Computed values

OH-terminated amorphous SiO2 (4.1 OH nm⁻²), reaction CCTBA → Co2(CO)5(C6H10)* + CO (CCTBA = dicobalt hexacarbonyl tert-butylacetylene), surface cell area 1.45 nm², p = 10 Pa by transition-state theory on HSE06-D3(BJ)//r²SCAN+rVV10 (remark: r2SCAN+rVV10 missed its lab check on sticking probabilities; a lower path may exist; its electronic state is in doubt; one patch of a glass that a learned potential made; the saddle may be that of another motion; the slab has a lower form) => log10 of the net turnover frequency in s⁻¹ at 150 °C, neglecting competing reactions -6.4, log10 of the net turnover frequency in s⁻¹ at 250 °C, neglecting competing reactions -5.3, log10 of the net turnover frequency in s⁻¹ at 350 °C, neglecting competing reactions -4.5, log10 of the net turnover frequency in s⁻¹ at 450 °C, neglecting competing reactions -3.9